B11 ZrAg [P4/nmm], -1% biaxial strain in the (100) plane / PBEsol (remark: without LO-TO splitting) / highest zone-center phonon frequency 216 cm⁻¹
ZnTlGaO4 [R3m], +0.75% biaxial strain in the (10-10) plane / PBEsol / lattice constant c 26.17 Å / density 7.752 g/cm³ / mean distance to the nearest neighbour 2.004 Å / shortest distance from Ga to its first shell of neighbours 1.944 Å / longest distance from Ga to its first shell of neighbours 1.969 Å / strain normal to the (10-10) plane -0.878 %
WTeO$_6$ [P2$_1$] / HSE06 / calculated band gap 1.7 eV
AlB$_3$N$_4$ [Imm2], at 2 GPa / PET-OMat-S+D3(BJ) (machine-learned potential) / volume 10 Å³ per atom
KGe$_3$P$_3$ [Pmc2$_1$], +2.4% biaxial strain in the (001) plane / BLYP+D3 / energy relative to the unstrained cell 4.816 meV/atom / mean in-plane stress, positive in tension 1.141 GPa
VS$_2$ [P$\bar{3}$m1] / LDA / volume 16 Å³ per atom
CaZnO$_2$ [P3m1] / HSE06@PBE / calculated smallest direct gap 3.154 eV
Cs$_2$ClI [R$\bar{3}$m] / LDA / lowest optical phonon at the zone centre (negative if imaginary) 52.90 cm⁻¹ / mean electronic relative permittivity 2.902 / long-wavelength refractive index (mean over directions) 1.703 / birefringence (extraordinary less ordinary index) 0.000
rock-salt NaCl / GW (G0W0 from PBE) / calculated band gap 8.2 eV [measured: band gap = 8.97 eV]
WMo3N4 [P-1] / r²SCAN / volume 10 Å³ per atom
orthorhombic InS, -2.25% biaxial strain in the (001) plane, other dimensions held / r²SCAN (remark: doubtful: it includes the strain energy of another functional's geometry) / energy relative to the unstrained cell 23.82 meV/atom
TiTaW [Imma] / PBEsol / lowest optical phonon at the zone centre (negative if imaginary) 109.3 cm⁻¹